{"formula": "ScMgCu2", "sg": "No. 225", "xc": "phonons alone in PBEsol, at 300 K, with spin-orbit coupling", "phonon contribution to the electrical resistivity at 300 K, including spin-orbit effects [uOhm cm]": 14.14, "electron λ_mfp (300 K, with SOC) [nm]": 6.8}
{"formula": "B2 RhAl", "sg": "No. 221", "xc": "phonons alone in PBEsol, at 300 K, with spin-orbit coupling", "phonon contribution to the electrical resistivity at 300 K, including spin-orbit effects [uOhm cm]": 4.45, "electron λ_mfp (300 K, with SOC) [nm]": 54.3}